Calculated properties

CH3CH2CH on N/Ti-terminated TiN(100) | rev-vdW-DF2 | shortest bond from adsorbate C to surface N: 1.46 Å | shortest bond from adsorbate C to surface Ti: 2.18 Å | longest C-H bond length within the adsorbate: 1.13 Å | longest C-C bond length within the adsorbate: 1.53 Å